Computed values

An In atom (neighbours O at 2.02, 2.11, 2.12, 2.13 and 2.21 Å; nearest metal Ga at 3.01 Å; 2.69 Å from the defect) at interstitial H (charge 0; as H on metal; nearest metals In at 2.1 Å, In at 2.7 Å, In at 2.8 Å, Zn at 3.0 Å and In at 3.4 Å) in amorphous InGaZnO4 of low density (5.53 g/cm³) was studied in LAK on r2SCAN geometries (remark: a learned potential made the glass; the isotropic part lacks core polarization; this form is never the stable one in HSE06), where its a$_{iso}$(¹¹⁵In) equals -118 MHz, its ¹¹⁵In A-tensor principal value (smallest by absolute value) equals -114 MHz, its intermediate-magnitude principal value of the ¹¹⁵In hyperfine tensor equals -116 MHz and its ¹¹⁵In HFCC (largest-magnitude principal component) equals -125 MHz.